Calculated properties

crystal  symmetry  method  result  expt.
Al3GaIn4N8  Pm, no. 6  GGA-PBE  ρ 5.612 g/cc; mean nearest-neighbour (NN) spacing 1.987 Å; unit-cell parameter a 5.841 Å; b 3.349 Å; unit-cell parameter c 10.92 Å; lattice angle β of the conventional cell 90.19 deg  -
Cs4SnTeS3  R3m  GGA-PBEsol  ρ 4.026 g/cc; mean nearest-neighbour (NN) spacing 2.966 Å; unit-cell parameter a 9.888 Å; unit-cell parameter c 12.77 Å; ⟨dNN⟩ for S 2.408 Å; ⟨dNN⟩ for Te 2.792 Å  -
rock salt zinc oxide  Fm-3m, no. 225  GGA-PBE  ρ 6.619 g/cc; average distance from Zn to its 6 nearest neighbors 2.169 Å  density = 6.91 g/cm³ (rock salt)
Al2Ga2In3O12Sc  R3, no. 146  GGA-PBE  ρ 5.892 g/cc; mean nearest-neighbour (NN) spacing 1.971 Å; unit-cell parameter a 5.241 Å; unit-cell parameter c 27.54 Å; average distance from In to its 6 nearest neighbors 2.207 Å; average distance from Sc to its 6 nearest neighbors 2.143 Å  -
CsGa3  I-4m2  GGA-PBE  ρ 5.167 g/cc; mean nearest-neighbour (NN) spacing 2.885 Å; unit-cell parameter a 6.518 Å; unit-cell parameter c 15.53 Å; average distance from Cs to its 16 nearest neighbors 3.853 Å  a = 6.39 Å (Ga3Rb type)
Hf2Mo2SeTe7  Pm, no. 6  rev-vdW-DF2  ρ 7.806 g/cc; mean nearest-neighbour (NN) spacing 2.752 Å; unit-cell parameter a 6.356 Å; b 3.663 Å; unit-cell parameter c 13.90 Å; lattice angle β of the conventional cell 90.20 deg  -
ScAlN2  Cm  GGA-PBEsol  ρ 3.514 g/cc; mean nearest-neighbour (NN) spacing 1.940 Å; unit-cell parameter a 5.935 Å; b 10.25 Å; unit-cell parameter c 4.660 Å; lattice angle β of the conventional cell 90.05 deg  -
Ga2In2P3Sb  Cmm2, no. 35  LDA  ρ 5.030 g/cc; mean nearest-neighbour (NN) spacing 2.446 Å; unit-cell parameter a 8.110 Å; b 8.182 Å; unit-cell parameter c 5.809 Å; average distance from In to its 4 nearest neighbors 2.575 Å  -
BaGa5  P6/mmm  r²SCAN  ρ 6.022 g/cc; mean nearest-neighbour (NN) spacing 2.839 Å; unit-cell parameter a 4.564 Å; unit-cell parameter c 7.429 Å; average distance from Ga to its 4 nearest neighbors 2.730 Å  -
As3In6P2Sb  Pm, no. 6  r²SCAN  ρ 5.313 g/cc; mean nearest-neighbour (NN) spacing 2.616 Å; unit-cell parameter a 6.104 Å; b 4.323 Å; unit-cell parameter c 13.00 Å; lattice angle β of the conventional cell 90.02 deg  -
InMo3  Fm-3m, no. 225  GGA-PBE  ρ 9.863 g/cc; mean nearest-neighbour (NN) spacing 2.803 Å; unit-cell parameter a 6.473 Å; average distance from Mo to its 8 nearest neighbors 2.803 Å; average distance from In to its 8 nearest neighbors 2.803 Å  -
PbS2SeZr  Pm, no. 6  rev-vdW-DF2  ρ 5.712 g/cc; mean nearest-neighbour (NN) spacing 2.634 Å; unit-cell parameter a 6.545 Å; b 3.782 Å; unit-cell parameter c 10.59 Å; lattice angle β of the conventional cell 101.8 deg  -
GeIr2NiPdSi3  Pm, no. 6  GGA-PBEsol  ρ 10.43 g/cc; mean nearest-neighbour (NN) spacing 2.385 Å; unit-cell parameter a 5.425 Å; b 3.460 Å; unit-cell parameter c 5.990 Å; lattice angle β of the conventional cell 90.38 deg  -
D03 Ta3W  -  GGA-PBE  ρ 17.11 g/cc; mean nearest-neighbour (NN) spacing 2.840 Å; unit-cell parameter a 6.558 Å; average distance from Ta to its 8 nearest neighbors 2.840 Å; average distance from W to its 8 nearest neighbors 2.840 Å  -
titanium carbide (TiC)  Immm, no. 71  GGA-PBE  ρ 4.885 g/cc; mean nearest-neighbour (NN) spacing 2.167 Å; average distance from Ti to its 6 nearest neighbors 2.167 Å  TiC (cubic, Fm-3m): density = 4.93 g/cm³ (293 K)
Al2InN3  Cm, no. 8  GGA-PBE  ρ 4.768 g/cc; mean nearest-neighbour (NN) spacing 1.944 Å; unit-cell parameter a 12.08 Å; b 3.255 Å; unit-cell parameter c 7.723 Å; lattice angle β of the conventional cell 104.7 deg  -
Zr3InCN3  P4/mmm  GGA-PBEsol  ρ 7.469 g/cc; mean nearest-neighbour (NN) spacing 2.279 Å; average distance from In to its 6 nearest neighbors 2.308 Å; average distance from Zr to its 6 nearest neighbors 2.308 Å  -
Pd2Au3CuSbSi3  Pm  GGA-PBEsol  ρ 10.72 g/cc; mean nearest-neighbour (NN) spacing 2.545 Å; unit-cell parameter a 6.085 Å; b 2.841 Å; unit-cell parameter c 9.893 Å; lattice angle β of the conventional cell 103.6 deg  -
AlGaSeTe  P3m1, no. 156  PBE+D3(BJ)  ρ 4.612 g/cc; mean nearest-neighbour (NN) spacing 2.527 Å; unit-cell parameter a 3.916 Å; unit-cell parameter c 16.44 Å; average distance from Ga to its 4 nearest neighbors 2.558 Å; average distance from Al to its 4 nearest neighbors 2.544 Å  -
Al5As2InP4  P1, no. 1  GGA-PBEsol  ρ 3.298 g/cc; mean nearest-neighbour (NN) spacing 2.395 Å; unit-cell parameter a 6.851 Å; b 6.859 Å; unit-cell parameter c 6.863 Å; average distance from P to its 4 nearest neighbors 2.399 Å  -
Ge4SSe5Sn4Te2  Pm, no. 6  rev-vdW-DF2  ρ 5.706 g/cc; mean nearest-neighbour (NN) spacing 2.665 Å; unit-cell parameter a 9.206 Å; b 4.055 Å; unit-cell parameter c 12.18 Å; lattice angle β of the conventional cell 112.1 deg  -
S2SeTeTi2  P3m1, no. 156  PBE+D3(BJ)  ρ 4.866 g/cc; mean nearest-neighbour (NN) spacing 2.502 Å; unit-cell parameter a 3.413 Å; unit-cell parameter c 12.39 Å; average distance from Se to its 3 nearest neighbors 2.586 Å; average distance from S to its 3 nearest neighbors 2.405 Å  -
AlBPSb  I212121, no. 24  GGA-PBEsol  ρ 4.165 g/cc; mean nearest-neighbour (NN) spacing 2.187 Å; unit-cell parameter a 5.220 Å; b 5.288 Å; unit-cell parameter c 11.01 Å; average distance from Sb to its 4 nearest neighbors 2.482 Å  -
K2Na2H4Se3S  Cm  r²SCAN  ρ 2.428 g/cc; mean nearest-neighbour (NN) spacing 1.912 Å; unit-cell parameter a 8.523 Å; b 10.09 Å; unit-cell parameter c 7.057 Å; lattice angle β of the conventional cell 116.4 deg  -
S6SeSn4Te  Pm, no. 6  PBE+D3(BJ)  ρ 4.985 g/cc; mean nearest-neighbour (NN) spacing 2.625 Å; unit-cell parameter a 6.496 Å; b 3.703 Å; unit-cell parameter c 12.10 Å; lattice angle β of the conventional cell 90.26 deg  -
AsGa4PSb2  Pm, no. 6  GGA-PBE  ρ 5.033 g/cc; mean nearest-neighbour (NN) spacing 2.496 Å; unit-cell parameter a 6.872 Å; b 4.174 Å; unit-cell parameter c 7.226 Å; lattice angle β of the conventional cell 90.03 deg  -
GaInO3  R-3, no. 148  GGA-PBE  ρ 6.642 g/cc; mean nearest-neighbour (NN) spacing 2.013 Å; unit-cell parameter a 5.305 Å; unit-cell parameter c 14.31 Å; average distance from In to its 6 nearest neighbors 2.220 Å  -
Br8TaY  P2, no. 3  PBE+D3(BJ)  ρ 4.641 g/cc; mean nearest-neighbour (NN) spacing 2.552 Å; unit-cell parameter a 6.562 Å; b 7.788 Å; unit-cell parameter c 6.611 Å; lattice angle β of the conventional cell 105.7 deg  -
GeO8SiSn2  Pm, no. 6  GGA-PBEsol  ρ 6.217 g/cc; mean nearest-neighbour (NN) spacing 1.901 Å; unit-cell parameter a 4.506 Å; b 3.016 Å; unit-cell parameter c 9.163 Å; lattice angle β of the conventional cell 90.47 deg  -
HfTa3Se5O3  Pmm2  GGA-PBEsol  ρ 8.367 g/cc; mean nearest-neighbour (NN) spacing 2.205 Å; unit-cell parameter a 3.334 Å; b 8.921 Å; unit-cell parameter c 7.768 Å; average distance from O to its 3 nearest neighbors 2.093 Å  -
Cu3Ni3Se5S  P3m1  GGA-PBEsol  ρ 6.264 g/cc; mean nearest-neighbour (NN) spacing 2.301 Å; unit-cell parameter a 3.725 Å; unit-cell parameter c 17.50 Å; average distance from S to its 4 nearest neighbors 2.244 Å; average distance from Se to its 4 nearest neighbors 2.358 Å  -
Al3As6Ga2In  Cm, no. 8  GGA-PBEsol  ρ 4.606 g/cc; mean nearest-neighbour (NN) spacing 2.463 Å; unit-cell parameter a 7.026 Å; b 12.17 Å; unit-cell parameter c 7.017 Å; lattice angle β of the conventional cell 109.5 deg  -